Calculated properties

1. Hf2NiSi (P21/m): DFT-r2SCAN L* (CIELAB colour) 73, a* coordinate in CIELAB color space 5, colour coordinate b* 6, C* value in CIELAB color space 8
2. TiVCrFe (P4mm): DFT-r2SCAN Curie temperature 1370 K, mean-field ordering temperature 1940 K, T_CW -2440 K, spin wave (SW) bandwidth W_SW 962 meV
3. AgZnIn2 (R-3m): DFT-r2SCAN hyperbolic bandwidth 0.00 eV, mean imaginary dielectric constant ε₂ due to interband transitions at wavelengths of 800 to 2500 nm 56
4. La8Au2In (C2/m): DFT-r2SCAN NN La–Au separation 3.02 angstrom, NN La–In separation 3.48 angstrom
5. La2Pd5Si (I4mm): DFT-r2SCAN La 5d orbital occupancy per atom 1.9, lanthanum 5d band centre (filled states only, Fermi level at zero) -3.05 eV, La 4f orbital occupancy per atom 0.2, lanthanum 4f band centre (filled states only, Fermi level at zero) -2.56 eV, Pd 4d orbital occupancy per atom 9.3, palladium 4d band centre (filled states only, Fermi level at zero) -3.36 eV
6. Sr3Mg7Zn4 (C2/m): DFT-r2SCAN hyperbolic bandwidth 0.00 eV, mean imaginary dielectric constant ε₂ due to interband transitions at wavelengths of 800 to 2500 nm 50
7. Ba3SrN2F2 (Cm): DFT-r2SCAN principal EFG component V_zz at the Sr site 3.76 ×10²¹ V/m², asymmetry parameter of the electric field gradient at Sr 0.31, absolute value of eQV_zz/h at the strontium nucleus 27.7 MHz, highest NQR transition frequency for Sr 4.59 MHz
8. BaEr2CoO5 (Pnma): r2SCAN+U separation of the two highest valence bands in the VBM spin channel 0.00 eV
9. BaCoOsO6 (P312): r2SCAN+U Ba 5p orbital occupancy per atom 5.9, band center ε_5p − E_VBM of occupied Ba states -11.48 eV, Co 3d orbital occupancy per atom 7.1, band center ε_3d − E_VBM of occupied Co states -2.82 eV, Os 5d orbital occupancy per atom 4.9, band center ε_5d − E_VBM of occupied Os states -5.88 eV
10. TiCuZnGa (Pmmm): DFT-r2SCAN worst-axis ρ_0λ 19.6 ×10⁻¹⁶ Ω m²
11. Ti2Nb8Mo (C2/m): DFT-r2SCAN average net Bader charge per Ti atom 0.88 e, average net Bader charge per Nb atom -0.13 e, average net Bader charge per Mo atom -0.73 e
12. Cs3AgPo (P63/m): r2SCAN+rVV10 imaginary part of the dielectric constant due to interband transitions at 0.5 eV 1.4, imaginary part of the dielectric constant due to interband transitions at 0.75 eV 0.22, imaginary part of the dielectric constant due to interband transitions at 1 eV 0.32, imaginary part of the dielectric constant due to interband transitions at 1.25 eV 1.4, imaginary part of the dielectric constant due to interband transitions at 1.5 eV 1.7, imaginary part of the dielectric constant due to interband transitions at 2 eV 1.2
13. BaSrCa2 (Cm): DFT-r2SCAN Ba 5p orbital occupancy per atom 6.0, barium 5p band centre (filled states only, Fermi level at zero) -14.52 eV
14. Rb2TlInF6 (R-3): DFT-r2SCAN Rb 4p orbital occupancy per atom 6.0, band center ε_4p − E_VBM of occupied Rb states -8.63 eV, Tl 6s orbital occupancy per atom 1.8, band center ε_6s − E_VBM of occupied Tl states -1.95 eV, Tl 6p orbital occupancy per atom 0.4, band center ε_6p − E_VBM of occupied Tl states -3.14 eV
15. C20H44Li2N4 (P-1): r2SCAN+rVV10 m_e* (DOS) 5.6 m_0, conduction-band effective DOS at 300 K 3.4e+20 cm⁻³, energy offset of the second conduction band from the first 0.21 eV, m_h 7.4 m_0, m_dh* 5.7 m_0, effective density of states at the valence band edge at 300 K 3.4e+20 cm⁻³
16. CmRuCu (Imma): DFT-r2SCAN absolute value of eQV_zz/h at the copper nucleus 29.1 MHz, highest NQR transition frequency for Cu 14.6 MHz
17. La5PTe5 (C2/m): r2SCAN+rVV10 mean Bader atomic volume of lanthanum 23.9 Å^3, mean Bader atomic volume of phosphorus 35.8 Å^3, mean Bader atomic volume of tellurium 46.1 Å^3
18. CsSrPdF6 (Imma): DFT-r2SCAN volume 18 A^3/atom
19. AuNpO5 (C2/m): r2SCAN shifted to the HSE06 gap calculated excess of the optical onset over the energy gap 0.93 eV, direct absorption onset at α = 10 μm⁻¹ 2.88 eV, α at 589 nm (direct transitions only) 0.00 per μm, ideal solar cell efficiency for a 0.5 μm thick absorber with direct absorption only 7.4 %
20. CaLaFeSnO6 (Pc): r2SCAN+U average net Bader charge per Ca atom 1.61 e, average net Bader charge per La atom 2.16 e, average net Bader charge per Fe atom 1.94 e, average net Bader charge per Sn atom 2.53 e, average net Bader charge per O atom -1.37 e
21. Ti5Zn (P-62m): DFT-r2SCAN mean Bader atomic volume of titanium 16.0 Å^3, mean Bader atomic volume of zinc 19.8 Å^3
22. Mg2Rh (Cmcm): DFT-r2SCAN N_4d(E_F) of Rh in states/(eV·Rh atom) 0.23
23. Mg5InAl2 (I4/mcm): DFT-r2SCAN average net Bader charge per Mg atom 1.39 e, average net Bader charge per In atom -2.67 e, average net Bader charge per Al atom -2.14 e
24. Rb2IrBr2Cl4 (I4/mmm): r2SCAN+rVV10 L* (CIELAB colour) 38, a* coordinate in CIELAB color space 2, colour coordinate b* -6, C* value in CIELAB color space 6
25. Rb2SrInSb2 (Ibam): r2SCAN+rVV10 imaginary part of the dielectric constant due to interband transitions at 3 eV 8.5, imaginary part of the dielectric constant due to interband transitions at 5 eV 4.0
26. Sc6CuSb2 (P-62m): DFT-r2SCAN σ_abs/V for a small spherical nanoparticle in water at λ = 400–700 nm 18 μm²/μm³, σ_abs/V for a small spherical nanoparticle in water at λ = 700–1350 nm 6.4 μm²/μm³
27. Na(H2S)(SeH) (C2/m): r2SCAN+rVV10 volume 23 A^3/atom
28. Mo3As7 (Im-3m): DFT-r2SCAN L* (CIELAB colour) 77, a* coordinate in CIELAB color space -4, colour coordinate b* -4, C* value in CIELAB color space 6
29. Ba4Nb14O23 (Cmmm): DFT-r2SCAN Ba 5p orbital occupancy per atom 5.9, barium 5p band centre (filled states only, Fermi level at zero) -13.64 eV, Nb 4d orbital occupancy per atom 3.3, niobium 4d band centre (filled states only, Fermi level at zero) -3.85 eV, O 2p orbital occupancy per atom 4.9, oxygen 2p band centre (filled states only, Fermi level at zero) -5.70 eV
30. HfTiPdAg (P4mm): DFT-r2SCAN shear modulus G 62.2 GPa, E 161 GPa, Poisson's ratio 0.29, ρ 10.5 g/cm^3, bulk modulus 130 GPa, universal elastic anisotropy index 0.94
31. Pd8Bi4S (Pmm2): DFT-r2SCAN plasma energy ħω_p 3.45 eV, rms Fermi velocity ⟨v_F²⟩^(1/2) 4.11 ×10⁵ m/s, electrical resistivity times electron MFP 18.5 ×10⁻¹⁶ Ω m², lowest plasma frequency ω_p 1.77 eV, largest principal plasma frequency 4.36 eV, electrical resistivity times electron mean free path (ρ·λ) for transport along the best axis 11.9 ×10⁻¹⁶ Ω m²
32. Ge2VO6 (C2/c): r2SCAN+U average vanadium spin moment with its induced spin polarisation included 1 μB